When UTl₂O₆ (P321, No. 150) is calculated with HSE, the theoretical band gap is 2.6 eV. We ran r2SCAN+U on NiTeO₃ (Pnma, No. 62) and found that its theoretical band gap is 2.9 eV. When UAu₂Te₆ (I4/mmm, No. 139) is calculated with r2SCAN+rVV10, the theoretical band gap is 0.0 eV. We ran r2SCAN+rVV10 on Nb3Rh2As2 (Pmc21) and found that its theoretical band gap is 0.0 eV. When CoNi (P-6m2) is calculated with r²SCAN, the theoretical band gap is 0.0 eV. We ran HSE on MgB₄O₇ (Cmcm, No. 63) and found that its theoretical band gap is 9.0 eV. When BiAlK (Pbcm, No. 57) is calculated with r²SCAN, the theoretical band gap is 0.0 eV. When Sc₂S₅ (P-1, No. 2) is calculated with r2SCAN+rVV10, the theoretical band gap is 1.4 eV. We ran r²SCAN on Ga₂Cu₂O₅ (P4/mmm, No. 123) and found that its theoretical band gap is 0.5 eV. We ran r²SCAN on SnZr₆Si₂ (P-62m, No. 189) and found that its theoretical band gap is 0.0 eV. In the lab, TiFe2O5 (pseudobrookite, Cmcm) shows a band gap of 2.3 eV. When TiFe₂O₅ (Cc, No. 9) is calculated with r2SCAN+U, the theoretical band gap is 2.4 eV. We ran r²SCAN on CsBiMoSe5 (P21) and found that its theoretical band gap is 0.5 eV. When Cu₂NiZr (I4/mmm, No. 139) is calculated with r²SCAN, the theoretical band gap is 0.0 eV. When AlCu₅La₁₂Si₃Se₉S₁₉ (P1, No. 1) is calculated with HSE, the theoretical band gap is 2.6 eV. We ran r²SCAN on ZnPtO2 (Pmna) and found that its theoretical band gap is 1.7 eV. We ran r²SCAN on MoCrN₂ (R3m, No. 160) and found that its theoretical band gap is 0.0 eV.